First-principles data

Compound; System; Functional; Remark; Result
the gas-phase reaction Sc(triaz)3 → Sc(triaz)2 + triaz; triaz: 1,3-diisopropyltriazenido; PBE0-D3(BJ); -; "initial-state Sc-N bond length for the ligand that is lost 2.193 Å; total WMBO to the leaving ligand 0.88; Σq_Bader over the atoms of the leaving ligand, reactant state -0.71 e; electronic dissociation energy with fragments kept at their geometries in the reactant 505 kJ mol⁻¹"
bare Cu(111); reaction benzotriazole → C6H4N3* + H* (by N-H scission), 0.88 nm² cell, gas at 10 Pa; transition-state theory on optB88-vdW//r2SCAN+rVV10; r2SCAN+rVV10 missed its lab check on sticking probabilities; "Arrhenius activation energy of the reaction from the adsorbed state at 250 °C 0.65 eV; log10 of the forward rate constant from the adsorbed state (s⁻¹) at 250 °C 6.8; log10 of the backward rate constant (s⁻¹) at 250 °C 4.8; decadic logarithm of the reaction probability per incident molecule at 250 °C -3.2"
AlN:Zn,Zr (25 and 25 cat%, respectively), layered hexagonal structure with the layers fixed flat; stress-free, one quasi-random Al24Zn12Zr12N48 cell; r2SCAN+rVV10; -; "Bader charge of Al (average) 2.51 e; Bader charge of Zn (average) 1.12 e; Bader charge of Zr (average) 2.31 e; Bader charge of N (average) -2.11 e"
cyclic surface species [C(C(C)(CH2))CCC(CH3)(O)CHCH] on Ru(10-11); -; optB88-vdW//rev-vdW-DF2; the same calculation in rev-vdW-DF2 missed its lab check; reaction energy to form it from the gases CH4, H2O and H2 8.95 eV
AlI2 adsorbed on Mo(111); -; rev-vdW-DF2; this method missed its lab check; ΔE_f (vs. Al(s), HI(g), H2(g)) -5.32 eV
bare TiN(100) slab; "reaction Ru(dmbd)(CO)3 → Ru(CO)3* + dmbd* (Ru(dmbd)(CO)3 = tricarbonyl(2,3-dimethylbutadiene)ruthenium) at a full inhibitor layer of butanal (bound by butanal → C4H7O* + ½ H2; 5.6 per nm²), less one molecule per cell,, 1.78 nm² cell"; rev-vdW-DF2//r2SCAN+rVV10; "not checked against measurements; from a constrained structure, not a true saddle; its electronic state is in doubt; the inhibitors move aside, over an unknown barrier"; activation barrier relative to the adsorbed state 4.38 eV
the gas-phase dissociation RuO3F2 → RuO2F2 + O; -; CCSD(T)//ωB97X-D3(BJ); "not checked against measurements; some of this molecule's thresholds have a large triples correction"; bond dissociation energy at 0 K 1.90 eV
zircon (ZrSiO4); Si vacancy, charge -1, spin 1/2, about C1 symmetry, nucleus: Zr with 8 O at 1.95 to 2.37 Å, 4.3 Å from the atom with the most spin; HSE06; "the state is in doubt; the isotropic part lacks core polarization"; axial hyperfine parameter b of ⁹¹Zr (defined by A∥ = a + 2b) -0.55 MHz